crystal	symmetry	case	theory	result
AgAl₃Cu₃Pt₅	No. 10	Pt-site Au (next to 2 Ag, 4 Al, 4 Cu and 2 Pt), 20% Au	GGA-PBEsol	density of states within about 0.4 eV of the Fermi level 0.281 states/eV per atom
O₅PTa	No. 129	(100) surface, 6.5 Å film	GGA-PBEsol	surface energy 1.2 J/m2